Calculated properties

compound, space group, system, method, remark, isotropic part of the ¹¹⁵In hyperfine interaction [MHz], anisotropic ¹¹⁵In hyperfine interaction constant b (A∥ = a + 2b) [MHz]
indium phosphide (InP), -, "substitutional Ge on the P site, charge 0, spin 1/2, about C1 symmetry, nucleus: In with 3 P at 2.56 to 2.57 Å and 1 Ge at 2.57 Å, 2.57 Å from the atom with the most spin", r2SCAN on HSE06 geometries, sensitive to the k-mesh; the isotropic part lacks core polarization; in a test radical the isotropic part was over 25% off the all-electron value, -67.4, -1.73
wurtzite GaN, P63mc, "In on Ga's site next to a vacancy of N, charge 0, spin 1/2, about Cs symmetry, nucleus: In with 3 N at 2.15 to 2.20 Å, part of the defect, 2.86 Å from the atom with the most spin", HSE06, the isotropic part lacks core polarization, 53.9, 41.9